1. Co4Hf2Si3Ge (Amm2, orthorhombic): optB88-vdW (remark: doubtful: it includes the strain energy of another functional's geometry) E_mix (ref. Co2HfSi2 and Co2HfGe2, both I4/mmm) 0.921 meV/atom